Computed values

Crystal  Symmetry  System  Functional  Remark  E_f [eV]
SrPdF6  R-3  neutral Pd vacancy, 32-atom cell, from the pure elements  r²SCAN+rVV10  -  10.2
tetragonal Ta₂TiO₆  P4₂/mnm, No. 136  neutral antisite tantalum on the titanium sublattice (Ta(Ti)), 36-atom simulation cell, with respect to the elemental phases  hybrid DFT (HSE06)  doubtful: it includes the strain energy of another functional's geometry  1.8
monoclinic Ca₃Mg₄Ge₄  C2/m, No. 12  neutral magnesium vacancy (V(Mg)), 33-atom simulation cell, with respect to the elemental phases  DFT (LDA)  doubtful: it includes the strain energy of another functional's geometry  1.3
triclinic Cd₄Sn₅GeO₁₆  P1̄, No. 2  neutral oxygen vacancy (V(O)) (site 4 of 8), 52-atom simulation cell, with respect to the elemental phases  MACE-MPA-0+D3(BJ) (machine-learned potential)  -  3.3
monoclinic Cs₃RbAg₂Bi₂  Pm, No. 6  neutral silver vacancy (V(Ag)), 32-atom simulation cell, with respect to the elemental phases  PET-OMat-S (machine-learned potential)  -  0.6
tetragonal TiV₅Sb₂  P4̄m2, No. 115  neutral antisite antimony on the titanium sublattice (Sb(Ti)), 32-atom simulation cell, with respect to the elemental phases  hybrid DFT (HSE06)  doubtful: it includes the strain energy of another functional's geometry  2.7
tetragonal Fe₃Co₄  I4/mmm, No. 139  neutral antisite cobalt on the iron sublattice (Co(Fe)) (site 1 of 2), 35-atom cell, Fe-rich growth conditions  PET-OMat-S (machine-learned potential)  -  0.4
trigonal Ag₃ZnAl₆  P3̄m1, No. 164  neutral antisite silver on the zinc sublattice (Ag(Zn)), 40-atom simulation cell, with respect to the elemental phases  r²SCAN+rVV10  -  -0.2